DFT results

Rb3BiPa2O9 in P-3m1 by r2SCAN => electron effective mass m_n* (density of states) 10 mₑ, conduction band effective density of states N_c at 300 K 8.5e+20 cm⁻³, gap to the next-higher conduction band 1.36 eV, effective hole mass 1.3 mₑ, hole density-of-states effective mass 2.8 mₑ, valence-band effective DOS at 300 K 1.1e+20 cm⁻³
C₃₈H₂₈N₂O₈ in P-1, triclinic by r2SCAN+rVV10 => electron effective mass m_n* (density of states) 4.6 mₑ, conduction band effective density of states N_c at 300 K 2.5e+20 cm⁻³, gap to the next-higher conduction band 0.69 eV, effective hole mass 21 mₑ, hole density-of-states effective mass 9.0 mₑ, valence-band effective DOS at 300 K 6.8e+20 cm⁻³
CoCu₂O₃ in Pmmn, orthorhombic by r2SCAN+U => electron effective mass m_n* (density of states) 11 mₑ, conduction band effective density of states N_c at 300 K 8.6e+20 cm⁻³, energy difference from the first conduction band to the next with the same spin 0.00 eV, effective hole mass 1.5 mₑ, hole density-of-states effective mass 4.2 mₑ, valence-band effective DOS at 300 K 2.2e+20 cm⁻³
CoSO₄·H₂O in C2/c, monoclinic by r2SCAN+U => electron effective mass m_n* (density of states) 22 mₑ, conduction band effective density of states N_c at 300 K 2.6e+21 cm⁻³, energy difference from the first conduction band to the next with the same spin 0.00 eV, effective hole mass 6.2 mₑ, hole density-of-states effective mass 6.5 mₑ, valence-band effective DOS at 300 K 4.1e+20 cm⁻³
KCuAu2S2 in C2/m by r2SCAN+rVV10 => electron effective mass m_n* (density of states) 0.51 mₑ, conduction band effective density of states N_c at 300 K 9.2e+18 cm⁻³, gap to the next-higher conduction band 1.14 eV, effective hole mass 0.53 mₑ, hole density-of-states effective mass 0.54 mₑ, valence-band effective DOS at 300 K 1e+19 cm⁻³
KHgIBr2 in P21/m by r2SCAN+rVV10 => electron effective mass m_n* (density of states) 0.50 mₑ, conduction band effective density of states N_c at 300 K 8.8e+18 cm⁻³, gap to the next-higher conduction band 0.32 eV, effective hole mass 1.4 mₑ, hole density-of-states effective mass 2.9 mₑ, valence-band effective DOS at 300 K 1.2e+20 cm⁻³
PtHg₂K₂Cl₈ in C2/m, monoclinic by r2SCAN+rVV10 => electron effective mass m_n* (density of states) 0.90 mₑ, conduction band effective density of states N_c at 300 K 2.1e+19 cm⁻³, gap to the next-higher conduction band 0.59 eV, effective hole mass 12 mₑ, hole density-of-states effective mass 15 mₑ, valence-band effective DOS at 300 K 1.5e+21 cm⁻³
PbCaBa in Pnma, orthorhombic by r2SCAN => electron effective mass m_n* (density of states) 0.43 mₑ, conduction band effective density of states N_c at 300 K 7.2e+18 cm⁻³, gap to the next-higher conduction band 0.44 eV, effective hole mass 0.77 mₑ, hole density-of-states effective mass 2.1 mₑ, valence-band effective DOS at 300 K 7.6e+19 cm⁻³
C₂₂H₂₈Cl₆O₂Sn₂ in P-1, triclinic by r2SCAN+rVV10 => electron effective mass m_n* (density of states) 3.5 mₑ, conduction band effective density of states N_c at 300 K 1.6e+20 cm⁻³, gap to the next-higher conduction band 0.03 eV, effective hole mass 6.9 mₑ, hole density-of-states effective mass 7.7 mₑ, valence-band effective DOS at 300 K 5.4e+20 cm⁻³
Cs4AgBr3 in Cmmm by r2SCAN+rVV10 => electron effective mass m_n* (density of states) 1.2 mₑ, conduction band effective density of states N_c at 300 K 3.2e+19 cm⁻³, gap to the next-higher conduction band 0.41 eV, effective hole mass 3.4 mₑ, hole density-of-states effective mass 5.8 mₑ, valence-band effective DOS at 300 K 3.5e+20 cm⁻³
indium(III) antimonide (InSb) in P4₂/mnm, tetragonal by r2SCAN+rVV10 => electron effective mass m_n* (density of states) 0.018 mₑ, conduction band effective density of states N_c at 300 K 6.2e+16 cm⁻³, gap to the next-higher conduction band 0.74 eV, effective hole mass 0.47 mₑ, hole density-of-states effective mass 1.0 mₑ, valence-band effective DOS at 300 K 2.5e+19 cm⁻³; vs measured: InSb (phase not stated): hole mass 0.4 m_e (4 K)
CuDy₂Ge₄O₁₂ in P-1, triclinic by r2SCAN => electron effective mass m_n* (density of states) 6.9 mₑ, conduction band effective density of states N_c at 300 K 4.5e+20 cm⁻³, energy difference from the first conduction band to the next with the same spin 1.48 eV, separation between the spin-up and spin-down conduction band minima 1.41 eV, effective hole mass 3.7 mₑ, hole density-of-states effective mass 4.0 mₑ
UBe₂Ba₂O₆ in R-3m, rhombohedral by r2SCAN+U => electron effective mass m_n* (density of states) 4.5 mₑ, conduction band effective density of states N_c at 300 K 2.4e+20 cm⁻³, energy difference from the first conduction band to the next with the same spin 0.16 eV, separation between the spin-up and spin-down conduction band minima 0.30 eV, effective hole mass 7.4 mₑ, hole density-of-states effective mass 4.1 mₑ
Na₂Cs₃I₅ in Immm, orthorhombic by r2SCAN+rVV10 => electron effective mass m_n* (density of states) 0.33 mₑ, conduction band effective density of states N_c at 300 K 4.8e+18 cm⁻³, gap to the next-higher conduction band 0.33 eV, effective hole mass 2.8 mₑ, hole density-of-states effective mass 4.5 mₑ, valence-band effective DOS at 300 K 2.4e+20 cm⁻³
Be₂CsCl₅ in C2, monoclinic by r2SCAN+rVV10 => electron effective mass m_n* (density of states) 0.54 mₑ, conduction band effective density of states N_c at 300 K 1e+19 cm⁻³, gap to the next-higher conduction band 0.48 eV, effective hole mass 7.9 mₑ, hole density-of-states effective mass 15 mₑ, valence-band effective DOS at 300 K 1.5e+21 cm⁻³
C₂₂H₂₈N₂O₄ in P-1, triclinic by r2SCAN+rVV10 => electron effective mass m_n* (density of states) 9.5 mₑ, conduction band effective density of states N_c at 300 K 7.3e+20 cm⁻³, gap to the next-higher conduction band 0.01 eV, effective hole mass 7.2 mₑ, hole density-of-states effective mass 8.7 mₑ, valence-band effective DOS at 300 K 6.4e+20 cm⁻³